Simulation summary

| Compound | Space group | Theory | Remark | Result |
|---|---|---|---|---|
| orthorhombic InCrF$_{6}$ | Imma | r2SCAN+U | - | cell volume per atom 18.9 Å3/atom |
| rhombohedral Ag$_{3}$Pd$_{3}$O$_{8}$ | R-3m | r2SCAN meta-GGA | the magnetic order is undecided | highest magnetic moment on any atom 0.05 Bohr magnetons; magnetization 0.04 T; Fermi-level spin polarization magnitude 36 %; lowest energy among non-FM spin configurations, referenced to FM 0.8 meV per magnetic atom |